PBE+D3(BJ) predicts that 1T-hafnium disulphide has an incompressibility of 40 GPa. When it is measured, the bulk modulus is 31.9 GPa.
PET-OMat-S (machine-learned potential) predicts that Ta₂V₃CN₄ (#38) has an incompressibility of 331 GPa.